| Formula | System | Theory | Remark | Result |
|---|---|---|---|---|
| α-cristobalite SiO₂(101) slab with single (Q3) silanols at a coverage of 4.9 nm⁻² | C atom (in C13H17Hf; bonded to 3 H and Hf) of the adsorbed product of the step O-H* + Hf(MeCp)2Me(OMe) → O-Hf(MeCp)2Me* + MeOH, areal coverage of 0.61 per square nanometer | r²SCAN ΔSCF on r²SCAN+rVV10 geometries | not checked against measurements; the product may have lower forms | core-level C 1s binding-energy shift (relative to C bonded to 3 H and Hf in gaseous Hf(MeCp)2Me(OMe)) 0.60 eV; initial-state part of the C 1s shift (relative to C bonded to 3 H and Hf in gaseous Hf(MeCp)2Me(OMe)) 1.20 eV; final-state (screening) part of the C 1s shift (relative to C bonded to 3 H and Hf in gaseous Hf(MeCp)2Me(OMe)) -0.60 eV |
| Si(111) slab with every first-layer Si singly terminated by Cl | C atom (in C2H6Al; bonded to 3 H and Al; one of 2 alike) of reacted AlMe3 (split into C2H6AlCl (with Cl from the slab, with no bond to the surface) and CH3 (on Si)), areal coverage of 0.87 per square nanometer | HSE06 ΔSCF on r²SCAN+rVV10 geometries | not checked against measurements; other products may be lower | C 1s binding energy shift relative to C bonded to 3 H and Al in gas-phase trimethylaluminum -0.74 eV |
| amorphous Al₂O₃ surface at a coverage of 7.2 OH per nm² | C atom (bonded to 3 H and Si; C-Si 1.88 Å; one of 2 alike) of intact adsorbed trimethyl(pyrrolidino)silane, areal coverage of 0.90 per square nanometer | PBEsol ΔSCF on r²SCAN+rVV10 geometries | not checked against measurements; one small patch, and a learned potential made the glass; the surface is metastable, as it has a lower form; a bond of the surface opens | core-level C 1s binding-energy shift (relative to C bonded to 3 H and Si in gaseous SiMe3(NC4H8)) 0.45 eV |
| Ru(0001) with one fcc-bound H atom per top-layer Ru atom | C atom (bonded to 2 N, and to Ru of the surface) of intact adsorbed 1,3-dimethylimidazol-2-ylidene, areal coverage of 0.99 per square nanometer | RPBE ΔSCF on r²SCAN+rVV10 geometries | not checked against measurements; at best metastable, as a reacted form is lower | core-level C 1s binding-energy shift (relative to C bonded to 2 N in gaseous IMe, after adding the adsorbate-free surface's work function) 0.83 eV |
| bare Cu(111) slab | C atom (bonded to H, 2 C and Hf; one of 10 alike) of intact adsorbed HfCp2Cl2, areal coverage of 1.14 per square nanometer | r²SCAN ΔSCF on r²SCAN+rVV10 geometries | not checked against measurements | core-level C 1s binding-energy shift (relative to C bonded to H, 2 C and Hf in gaseous HfCp2Cl2, after adding the adsorbate-free surface's work function) -0.84 eV; initial-state part of the C 1s shift (relative to C bonded to H, 2 C and Hf in gaseous HfCp2Cl2, after adding the adsorbate-free surface's work function) 0.79 eV; final-state (screening) part of the C 1s shift (relative to C bonded to H, 2 C and Hf in gaseous HfCp2Cl2, after adding the adsorbate-free surface's work function) -1.63 eV |
| HfO₂(1̄11) (monoclinic, clean surface) | C atom (bonded to 3 H and Ga, and to Hf of the surface) of intact adsorbed GaMe3, areal coverage of 0.76 per square nanometer | r²SCAN ΔSCF on r²SCAN+rVV10 geometries | not checked against measurements | C 1s core-level shift relative to C bonded to 3 H and Ga in gas-phase GaMe3 -0.94 eV; initial-state part of the C 1s shift (relative to C bonded to 3 H and Ga in gaseous GaMe3) 0.43 eV; final-state (screening) part of the C 1s shift (relative to C bonded to 3 H and Ga in gaseous GaMe3) -1.37 eV |
| bare TiSi₂ (001) substrate (C54 phase) | C atom (in C4F3; bonded to F and C, and to Si and Ti of the surface) of reacted hexafluorobutadiene (split into C4F3 (on Si and Ti) and 3 × F (on Ti)), areal coverage of 0.64 per square nanometer | r²SCAN ΔSCF on r²SCAN+rVV10 geometries | not checked against measurements; the thin slab distorts; the surface is metastable, as it has a lower form; other products may be lower | C 1s core-level shift relative to C bonded to 2 F and one C in gas-phase C₄F₆ after adding the work function of the adsorbate-free surface -7.08 eV; C 1s core-level shift in the initial-state approximation (referenced to C bonded to 2 F and C in gas-phase C₄F₆, with the pre-adsorption work function added) -3.19 eV; core-hole screening contribution to the C 1s XPS shift from C coordinated to 2 F and C in C₄F₆ vapor with the pre-adsorption surface work function added -3.89 eV |
| bare NiAl(110) | C atom (bonded to 2 O, and to Ni of the surface) of intact adsorbed CO2, coverage 1.08 per nm² | RPBE ΔSCF on r²SCAN+rVV10 geometries | not checked against measurements; at best metastable, as a reacted form is lower | C 1s chemical shift from carbon bonded to 2 O in the free CO₂ molecule, vacuum-referenced by adding the adsorbate-free surface's work function -5.98 eV |
| clean (110) surface of RuAl | C atom (bonded to H, 2 C and Ru; one of 4 alike) of intact adsorbed tricarbonyl(1,3-cyclohexadiene)ruthenium, areal coverage of 1.00 per square nanometer | RPBE ΔSCF on r²SCAN+rVV10 geometries | not checked against measurements | core-level C 1s binding-energy shift (relative to C bonded to H, 2 C and Ru in gaseous Ru(chd)(CO)3, 1.43, 1.51 and 2.22 Å from its heavy neighbours, after adding the adsorbate-free surface's work function) -1.63 eV |
| clean (101̄0) surface of AlN | C atom (bonded to 2 O, and to N of the surface) of intact adsorbed CO2, areal coverage of 1.08 per square nanometer | HSE06 ΔSCF on r²SCAN+rVV10 geometries | not checked against measurements; less sure, as electrons probably drifted into a level that the hole pulls down | C 1s BE shift from C with 2 bonded O neighbors in CO₂ vapor -3.45 eV |
| diamond (C) | silicon-vacancy complex, charge -2, atom: C with 3 C at 1.51 to 1.55 Å and 1 Si at 1.96 Å, 2.0 Å from the defect | r²SCAN ΔSCF | such values missed their lab check | C 1s XPS chemical shift relative to the defect-free host -3.45 eV; initial-state component of the carbon 1s XPS chemical shift, referenced to the defect-free host -3.38 eV; ΔEB(C 1s) due to final-state effects (vs. the pristine host) -0.07 eV |
| (2×2)-O_fcc/Ir(111) at θ_O = 0.25 | C atom (bonded to 3 H and N; one of 6 alike) of intact adsorbed SiH(NMe2)3, areal coverage of 0.98 per square nanometer | r²SCAN ΔSCF on r²SCAN+rVV10 geometries | not checked against measurements; at best metastable, as a reacted form is lower | work-function-corrected C 1s BE shift (adsorbate-free surface Φ added) relative to C coordinated to 3 H and one N in tris(dimethylamino)silane (TDMAS) vapor -0.20 eV; initial-state part of the C 1s shift (relative to C bonded to 3 H and N in gaseous SiH(NMe2)3, after adding the adsorbate-free surface's work function) 1.61 eV; final-state (screening) part of the C 1s shift (relative to C bonded to 3 H and N in gaseous SiH(NMe2)3, after adding the adsorbate-free surface's work function) -1.81 eV |
| bare TiN(100) | C atom (bonded to 2 O and C, and to N of the surface) of intact adsorbed tBuCOOH, coverage 0.86 per nm² | r²SCAN ΔSCF on r²SCAN+rVV10 geometries | not checked against measurements; at best metastable, as a reacted form is lower; the hole is probably overscreened in this small cell | core-level C 1s binding-energy shift (relative to C bonded to 2 O and C in gaseous tBuCOOH, after adding the adsorbate-free surface's work function) -3.29 eV; final-state (screening) part of the C 1s shift (relative to C bonded to 2 O and C in gaseous tBuCOOH, after adding the adsorbate-free surface's work function) -3.09 eV |
| bare W(110) | C atom (bonded to 2 H, C and Ru, and to 2 W of the surface) of intact adsorbed (2,4-dimethylpentadienyl)(ethylcyclopentadienyl)ruthenium, coverage 0.88 per nm² | RPBE ΔSCF on r²SCAN+rVV10 geometries | not checked against measurements; partly dissociated, with a bond stretched by over 18% | core-level C 1s binding-energy shift (relative to C bonded to 2 H, C and Ru in gaseous Ru(EtCp)(dmpd), after adding the adsorbate-free surface's work function) 0.32 eV |
| amorphous InGaZnO4 with 6.9 OH per nm² | C atom (in a molecule with no bond to the surface; bonded to H, 2 C and Ru; one of 8 alike) of intact adsorbed Ru(EtCp)2, coverage 0.86 per nm² | HSE06 ΔSCF on r²SCAN+rVV10 geometries | not checked against measurements; one small patch, and a learned potential made the glass; the surface is metastable, as it has a lower form | core-level C 1s binding-energy shift (relative to C bonded to H, 2 C and Ru in gaseous Ru(EtCp)2, 1.43, 1.43 and 2.18 Å from its heavy neighbours) -0.47 eV |
| bare Mo(110) | C atom (in C5H13O2Si; bonded to 2 H, C and Si) of reacted Si(nPr)(OMe)3 (split into C5H13O2Si (on Mo) and CH3O (on Mo)), coverage 0.65 per nm² | PBEsol ΔSCF on r²SCAN+rVV10 geometries | not checked against measurements; other products may be lower | core-level C 1s binding-energy shift (relative to C bonded to 2 H, C and Si in gaseous Si(nPr)(OMe)3, after adding the adsorbate-free surface's work function) -1.01 eV |